Calculated properties

MgY2Rh (space group P4/mmm) was studied in r²SCAN, where its lattice constant a equals 3.482 Å and its lattice constant c equals 7.941 Å.

HoOH (space group F-43m, No. 216) was studied in r²SCAN+SOC, where its largest spin moment on one atom equals 3.817 μB and its largest orbital moment on one atom, in size equals 0.978 μB.

Within GFN1-xTB (tight binding), a $\mathrm{O_{S}}$ center (next to 1 Cd and 3 Mo) in Chevrel-type CdMo$_{6}$S$_{8}$ (site fraction 1/16) is found to have a density of states within about 0.4 eV of the Fermi level of 0.791 states/eV per atom.

A $\mathrm{In_{Cr}}$ center in CrV$_{2}$S$_{6}$ (space group P-1, No. 2) (site fraction 1/4) was studied in r²SCAN+D3(BJ), where its density of states within about 0.4 eV of the Fermi level equals 0.267 states/eV per atom, its spin polarisation near the Fermi level equals 69.77 %, its net spin moment of the cell equals 13 μB and its largest spin moment on one atom equals 2.629 μB.

SrAuGa2Sn (space group Imm2) was studied in LDA (remark: doubtful: it includes the strain energy of another functional's geometry), where its formation energy equals -0.55 eV per atom.

Within PET-OMat-S (machine-learned potential), a neutral Se-on-Ga antisite in LaGaSe2 (space group C2) (32-atom cell, from the pure elements) is found to have a formation energy of 1.29 eV.

Zr$_{3}$Hf$_{2}$N$_{4}$(10-10) (space group P-3m1, No. 164) (5.6 Å slab) was studied in HSE06, where its calculated band gap equals 0.00 eV.

Within vdW-DF-C09, CdGeN$_{2}$(110) (space group I-42d, No. 122) (6.9 Å slab) is found to have an ionization potential of 5.38 eV.

Within r²SCAN, the (11-20) surface of AuInSb (space group P3m1) (12.2 Å film) is found to have a work function of 4.51 eV.

Within LDA, P substituting for Se in CaCu2Sb2O4Se2 (space group P-1) (1 in 8) (remark: doubtful: it includes the strain energy of another functional's geometry) is found to have a substitution energy of 1.01 eV.

A neutral $\mathrm{v_{Te}}$ center (site 2 of 2) in Rh$_{2}$Te (space group P31m, No. 157) (supercell of 27 atoms) was studied in MGGAC, where its density of states within about 0.4 eV of the Fermi level equals 0.758 states/eV per atom.

Within r²SCAN, Si$_{4}$CGe$_{3}$(11-20) (space group P3m1, No. 156) (9.2 Å slab) is found to have a surface energy of 0.55 J/m².